## zinc-blende AlP in F-43m, silicon dopant on a phosphorus site (SiP), -1 charge state, 1 × 10²⁰ defects per cm³, excluding phonon scattering by free carriers
r2SCAN + T-matrix and Boltzmann transport results
remark: this method missed its lab check on dopants that give free carriers; the defect's scattering is probably a little low; the change in the bonds probably reaches beyond the atoms calculated
lattice thermal conductivity (LTC) at T = 200 K: 151 W/(m·K)
lattice thermal conductivity (LTC) at T = 400 K: 64.9 W/(m·K)
lattice thermal conductivity (LTC) at T = 600 K: 40.7 W/(m·K)

## amorphous In-Ga oxide (In:Ga = 3:1), O atom (bonded to 3 In and 1 Ga; to 2 In and 1 Ga without the defect; 2.67 Å from the defect) at interstitial H (charge -1; as H on metal; nearest metals Ga at 1.5 Å, In at 2.3 Å, In at 2.5 Å, In at 3.3 Å and Ga at 3.4 Å)
DFT (r2SCAN) results
remark: not checked against measurements; a learned potential made the glass; usually not the lowest form at this charge; includes a lasting rearrangement of the glass; without the cell's charged background, about 0.2 eV higher per unit of positive charge; with the core hole its sign may differ
ΔE_B(O 1s, initial state) with respect to the pristine-film O average: -0.17 eV
initial-state O 1s core-level binding energy shift relative to the same atom in the defect-free structure: 0.10 eV